Simulation summary

compound & symmetry & case & theory & remark & result \\
\hline
HHgOF & P2_12_12_1, orthorhombic & Zn atom occupying a Hg lattice site, 1/8 substitution & rVV10 & - & substitution energy E_sub -2.4 eV \\
SnAuPd3Sr2Ge3 & Cm, monoclinic & - & r2SCAN & - & E_f -0.7 eV per atom \\
RuTa2ZrBa4O12 & R-3m, rhombohedral & - & r2SCAN & doubtful: the cell and its end members may not have kept one structure & mixing energy relative to Ba4ZrRu3O12 and Ba4ZrTa3O12 in the R-3m structure -145.4 meV atom⁻¹ \\
Sc8As4S3 & C2/m, monoclinic & Zr atom occupying a Sc lattice site (next to 2 As and 3 S), 1/16 substitution & r2SCAN & - & unit-cell edge length a 10.64 Å; lattice constant b 10.65 Å; lattice parameter c 7.507 Å; mean distance between the dopant and its 5 nearest neighbours 2.672 Å; per-atom volume change ΔV/V0 -0.143 % \\
Ru2Ni3Al5 & Cmmm & - & vdW-DF3-opt2 & - & cell volume per atom 13 Å3/atom \\
GaGe2Bi & I-42d, tetragonal & Al atom occupying a Ge lattice site, 1/16 substitution & r2SCAN & - & average DOS within approximately ±0.4 eV of the Fermi level 0.140 states/eV per atom \\
CaSeO3 & P2_1/c, monoclinic & P atom occupying an O lattice site (site 2 of 3), 1/24 substitution & PBEsol & - & net spin magnetisation per cell 1 Bohr magnetons; largest single-site spin moment (m_max) 0.369 Bohr magnetons \\
Ga4TeS3 & Cm, monoclinic & Se atom occupying a S lattice site (site 1 of 3), 1/12 substitution & DSH & - & calculated largest energy gap near the Fermi level 2.372 eV; calculated occupied-unoccupied gap 2.372 eV \\